DFT results

DFT (PBEsol) predicts that Zr<sub>4</sub>BN [Imma] has a calculated density of 6.31 g cm⁻³, a ΔE vs. competing phases of 80 meV/atom and a Fermi-level density of states of 0.34 per eV per atom.
the study of a defect in HSE06 (with r²SCAN+rVV10's lattice and size correction) predicts that interstitial Cu in alpha-MoO3 [Pnma] has a donor ionisation energy E<sub>C</sub> − E<sub>D</sub> calculated with HSE06 of 0.32 eV and a HSE06 depth of the defect's deepest level from the nearer band edge of 1.34 eV.
DFT (r2SCAN) gives the praseodymium holmium oxide Pr<sub>3</sub>HoO<sub>6</sub> [R-3] (remark: 4f levels left out) a theoretical E<sub>g</sub> of 4.47 eV.
r²SCAN+rVV10 gives ordered CdTe<sub>0.5</sub>S<sub>0.5</sub> [Cm] a magnetization M of 0.00 μB per atom.
DFT (r2SCAN) gives the (001) face of Mn-Fe compound Mn<sub>3</sub>Fe<sub>13</sub> [Amm2] a surface energy per unit area of 2.15 J/m2.
RPBE predicts that the (101) surface of TiIr [P4/mmm] has an E<sub>ads</sub>(H) from RPBE of -0.57 eV, a ΔE<sub>ads</sub>(OH) at the RPBE level of -1.16 eV and a relative adsorption energy E<sub>ad</sub>(H) − E<sub>ad</sub>(OH) at the RPBE level of 0.59 eV.
hybrid DFT (HSE06) predicts that the strontium scandium oxide SrSc<sub>2</sub>O<sub>4</sub> [Cmcm] has a theoretical E<sub>g</sub> of 4.46 eV.
DFT (r2SCAN) predicts that the (20-1) face of Ag-Au-Cd compound Ag<sub>3</sub>AuCd [P2<sub>1</sub>/m] has a surface energy per unit area of 0.88 J/m2.
r²SCAN+rVV10 gives the calcium tin telluride Ca<sub>3</sub>SnTe<sub>4</sub> [R-3m] a magnetization M of 0.00 μB per atom.
hybrid DFT (HSE06) predicts that the lanthanum gold oxide LaAuO<sub>3</sub> [C2/m] has a theoretical E<sub>g</sub> of 3.49 eV.
revTPSS predicts that the Ca-Ag-In compound CaAgIn<sub>4</sub> [Cmcm] has a V/N of 24.0 Å^3/atom.
DFT (r2SCAN) gives Cu<sub>2</sub>BeGeTe<sub>4</sub>(100) [I-4] a ΔE_CO* (r2SCAN) of -1.17 eV.